Ta self-diffusion along the Σ5 (310)[001] symmetric tilt grain boundary in bcc Ta; RPBE (remark: the same calculation in r2SCAN missed its lab check); formation energy of a Ta vacancy, E_f^vac: 1.01 eV; SIA formation energy of Ta: 0.91 eV